First-principles data

oxygen-deficient antipolar Pbca ZrO2 with cation fractions of 3.12% Y and 3.12% Gd compensated by vacancies at 1.56% of the oxygen positions, stress-free, one quasi-random Zr30YGdO63 cell
functional: HSE06 on r²SCAN+rVV10 geometries
remark: not checked against measurements
energy relative to the polar Pca21 phase: -2.8 meV per formula unit

cation-anion co-doped HfO2 (Gd on 12.5% of metal sites, F on 6.25% of anion sites) in the antipolar orthorhombic Pbca phase, stress-free, one quasi-random Hf28Gd4O60F4 cell
functional: DFT (PBEsol)
remark: not checked against measurements
energy relative to the polar Pca21 phase: -11.8 meV per formula unit

antipolar orthorhombic (Pbca) HfO2 with Mg on 6.25% of the cation sites and Mo on 6.25% of the cation sites, stress-free, one quasi-random Hf28Mg2Mo2O64 cell
functional: HSE06 on r²SCAN+rVV10 geometries
remark: not checked against measurements
energy relative to the polar Pca21 phase: -2.4 meV per formula unit

monoclinic (P21/c) HfO2 with Sr on 6.25% of the cation sites and Mo on 6.25% of the cation sites, stress-free, one quasi-random Hf28Sr2Mo2O64 cell
functional: DFT-LDA
remark: not checked against measurements
energy relative to the polar Pca21 phase: -27.5 meV per formula unit

tetragonal (P42/nmc) HfO2 with Na on 6.25% of the cation sites and compensating vacancies on 4.69% of the O sites, stress-free, one quasi-random Hf30Na2O61 cell
functional: DFT-LDA
remark: the same calculation in r2SCAN+rVV10 missed its lab check; the tetragonal cell is distorted, and is tetragonal only on average
energy relative to the polar Pca21 phase: -48.0 meV per formula unit

tetragonal (P42/nmc) Hf0.25Zr0.75O2 with Ba on 3.12% of the cation sites and compensating vacancies on 1.56% of the O sites, stress-free, one quasi-random Zr24Hf7BaO63 cell
functional: DFT-LDA
remark: the same calculation in r2SCAN+rVV10 missed its lab check
energy relative to the polar Pca21 phase: 14.7 meV per formula unit

non-polar orthorhombic (Pbcn) HfO2 with Sc on 3.12% of the cation sites and V on 3.12% of the cation sites, stress-free, one quasi-random Hf30ScVO64 cell
functional: r²SCAN+rVV10
remark: not checked against measurements
energy relative to the polar Pca21 phase: 48.0 meV per formula unit

Hf0.5Zr0.5O2 + 18.8 at.% Cr (cation basis), orthorhombic Pbca, antipolar, with 4.69% of O sites empty to balance the dopant charge, stress-free, one quasi-random Hf13Zr13Cr6O61 cell
functional: r²SCAN+rVV10
remark: not checked against measurements
energy relative to the polar Pca21 phase: 16.2 meV per formula unit

monoclinic (P21/c) HfO2 with Li on 6.25% of the cation sites and compensating vacancies on 4.69% of the O sites, stress-free, one quasi-random Hf30Li2O61 cell
functional: r2SCAN meta-GGA
remark: not checked against measurements
energy relative to the polar Pca21 phase: -55.2 meV per formula unit

P21/c ZrO2 with 6.25% of the cations replaced by Y and 3.12% by W, stress-free, one quasi-random Zr29Y2WO64 cell
functional: DFT (PBEsol)
remark: not checked against measurements
energy relative to the polar Pca21 phase: -45.1 meV per formula unit

monoclinic (P21/c) HfO2 with Si on 3.12% of the cation sites and Sn on 3.12% of the cation sites, stress-free, one quasi-random Hf30SiSnO64 cell
functional: r2SCAN meta-GGA
remark: not checked against measurements
energy relative to the polar Pca21 phase: -56.3 meV per formula unit

P42/nmc tetragonal HfO2 containing 3.12% yttrium and 3.12% phosphorus on the metal sites, stress-free, one quasi-random Hf30YPO64 cell
functional: r2SCAN meta-GGA
remark: the same calculation in r2SCAN+rVV10 missed its lab check; the tetragonal cell has distorted in this method
energy relative to the polar Pca21 phase: -9.2 meV per formula unit

antipolar Pbca phase of Hf0.25Zr0.75O2 with 3.12% Ti substitution on the cation sublattice, stress-free, one quasi-random Zr24Hf7TiO64 cell
functional: HSE06 on r²SCAN+rVV10 geometries
remark: not checked against measurements
energy relative to the polar Pca21 phase: -6.5 meV per formula unit

P42/nmc tetragonal HfO2 containing 12.5% aluminum and 6.25% tungsten on the metal sites, stress-free, one quasi-random Hf26Al4W2O64 cell
functional: DFT (PBEsol)
remark: the same calculation in r2SCAN+rVV10 missed its lab check; the tetragonal cell is distorted, and is tetragonal only on average
energy relative to the polar Pca21 phase: -35.9 meV per formula unit

charge-compensated Al-doped tetragonal Hf0.25Zr0.75O2 (P42/nmc) with Al on 12.5% of cation sites and vacancies on 3.12% of O sites, stress-free, one quasi-random Zr21Hf7Al4O62 cell
functional: DFT-LDA
remark: the same calculation in r2SCAN+rVV10 missed its lab check; a more distorted form of the stress-free polar phase is lower; the tetragonal cell is distorted, and is tetragonal only on average
energy relative to the polar Pca21 phase: -66.0 meV per formula unit

Se-doped monoclinic ZrO2 (P21/c) with Se on 1.56% of anion sites, stress-free, Zr32O63Se cell
functional: DFT-LDA
remark: not checked against measurements
energy relative to the polar Pca21 phase: -46.6 meV per formula unit

antipolar orthorhombic (Pbca) Hf0.5Zr0.5O2 with La on 3.12% of the cation sites and F on 1.56% of the anion sites, stress-free, one quasi-random Zr16Hf15LaO63F cell
functional: r²SCAN+rVV10
remark: not checked against measurements
energy relative to the polar Pca21 phase: -15.6 meV per formula unit